Computed values

Formula	Symmetry	Functional	Highest vibration at Γ, without the longitudinal shift [cm⁻¹]	Lowest optical vibration [cm⁻¹]
Ba-Pd-In compound BaPd2In2	P4/nmm	r2SCAN+rVV10	166	-19